Simulation summary

With hybrid DFT (HSE06), we obtain for an N vacancy with added 2 H near the interface of Si3N4 on the polar faces of GaN (6.0 Å into the GaN from interface 2, the N face, (000-1), of GaN against Si3N4) (remark: one site in one model; a metastable level; its depth differs with its charge; this method missed its lab check) a transition level above valence band of GaN (+3/+2) of 2.33 eV and a transition level above valence band of GaN (+2/+1) of 1.30 eV. Calculations on the oxygen vacancy with an added hydrogen atom near the interface of Al$_{2}$O$_{3}$ deposited on GaN(0001) (Ga-face (0001) GaN/a-Al$_{2}$O$_{3}$ interface 1, 1.1 Å into the Al$_{2}$O$_{3}$) with HISS (remark: one site in one model; one charge is only metastable; includes a wider rearrangement of the stack; the same calculation in HSE06 missed its lab check) yield a transition level above valence band of GaN (+1/0) of 4.41 eV. Calculations on V_Ga near the Al$_{2}$SiO$_{5}$/(0001)-oriented GaN interface (3.5 Å deep in GaN from interface 1, the Ga-polar (0001) face of GaN in contact with Al$_{2}$SiO$_{5}$, 4-fold N coordinated) with hybrid DFT (HSE06) (remark: one site in one model; a metastable level; the defect moves or rebonds away from this site; includes a wider rearrangement of the stack; not converged with the cell's size; this method missed its lab check) yield a transition level above valence band of GaN (+2/+1) of 2.30 eV, a transition level below conduction band of GaN (+2/+1) of 0.91 eV, a transition level above valence band of amorphous Al2SiO5 (+2/+1) of 3.08 eV, a transition level below conduction band of amorphous Al2SiO5 (+2/+1) of 2.63 eV and a transition level above valence band of GaN (+2/-1) of 2.05 eV. With DFT (r2SCAN), we obtain for a Ga vacancy decorated with H near the interface of a SiO$_{2}$ overlayer on the polar faces of GaN (depth 3.3 Å in the GaN, Ga-polar (0001) face against SiO$_{2}$, interface 1) (remark: one site in one model; a metastable level in HSE06; the defect moves or rebonds away from this site; an unsure charge correction; the same calculation in HSE06 missed its lab check) a transition level above valence band of GaN (+4/+3) of 0.01 eV.